Calculations on Ba4HfN4 in P-1 with DFT (r2SCAN) yield an electron density of states mass of 1.3 m_e, an effective density of conduction states at 300 K of 3.9e+19 per cm³, a distance to the next conduction band of 0.32 eV, a hole mass of 1.3 m_e, a hole density of states mass of 1.4 m_e and an effective density of valence states at 300 K of 4.2e+19 per cm³.

Calculations on rhombohedral BaMnF$_6$ in R$\bar{3}$, No. 148 with r2SCAN+U yield an electron density of states mass of 5.9 m_e, an effective density of conduction states at 300 K of 3.6e+20 per cm³, a distance to the next conduction band of its spin of 0.12 eV, a distance to the conduction bottom of the other spin of 0.67 eV, a hole mass of 5.2 m_e and a hole density of states mass of 8.6 m_e.

With r2SCAN+U, we obtain for Tl2SrUF8 in Pmmm an electron density of states mass of 33 m_e, an effective density of conduction states at 300 K of 4.7e+21 per cm³, a distance to the next conduction band of its spin of 0.00 eV, a hole density of states mass of 17 m_e, an effective density of valence states at 300 K of 1.8e+21 per cm³ and a distance to the next valence band of its spin of 0.20 eV.

With DFT (r2SCAN), we obtain for cubic Fr$_2$NaCmF$_6$ in Fm$\bar{3}$m, No. 225 an electron density of states mass of 26 m_e, an effective density of conduction states at 300 K of 3.3e+21 per cm³, a distance to the next conduction band of its spin of 0.28 eV, a distance to the conduction bottom of the other spin of 0.11 eV, a hole density of states mass of 34 m_e and an effective density of valence states at 300 K of 5.1e+21 per cm³.

With r2SCAN+rVV10, we obtain for monoclinic C$_{19}$H$_{13}$ClO in Pc, No. 7 an electron density of states mass of 7.0 m_e, an effective density of conduction states at 300 K of 4.6e+20 per cm³, a distance to the next conduction band of 0.09 eV, a hole mass of 5.8 m_e, a hole density of states mass of 5.7 m_e and an effective density of valence states at 300 K of 3.4e+20 per cm³.

With r2SCAN+rVV10, we obtain for monoclinic BSeF in C2/m, No. 12 an electron density of states mass of 1.2 m_e, an effective density of conduction states at 300 K of 3.2e+19 per cm³, a distance to the next conduction band of 2.64 eV, a hole mass of 0.46 m_e, a hole density of states mass of 1.6 m_e and an effective density of valence states at 300 K of 5.2e+19 per cm³.

Calculations on NiMn(PO4)2 in P21/m with r2SCAN+U yield an electron density of states mass of 4.3 m_e, an effective density of conduction states at 300 K of 2.2e+20 per cm³, a distance to the next conduction band of its spin of 0.88 eV, a hole mass of 6.3 m_e, a hole density of states mass of 10 m_e and an effective density of valence states at 300 K of 8.2e+20 per cm³.

Calculations on monoclinic Li$_4$FeHfO$_6$ in C2, No. 5 with r2SCAN+U yield an electron density of states mass of 4.8 m_e, an effective density of conduction states at 300 K of 2.6e+20 per cm³, a distance to the next conduction band of its spin of 1.47 eV, a hole mass of 2.5 m_e, a hole density of states mass of 3.9 m_e and an effective density of valence states at 300 K of 2e+20 per cm³.